Formula; Case; Method; Remark; Activation energy [eV]; Reverse barrier from the adsorbed products [eV]; Energetic span δE, max(Ej − Ei) with state j after state i, desorption included [eV]
anatase TiO₂(001) with a terminal hydroxyl coverage of 4.7 OH/nm²; "reaction O-H* + O-TiI3* → (O)2TiI2* + HI (later ligand exchange; following O-H* + TiI4 → O-TiI3* + HI; the grafted Ti is bonded to one O and one OH of the surface), 1.28 nm² surface cell"; HSE06-D3(BJ)//r²SCAN+rVV10; r2SCAN+rVV10 missed its lab check on barriers; 0.40; 0.34; 0.49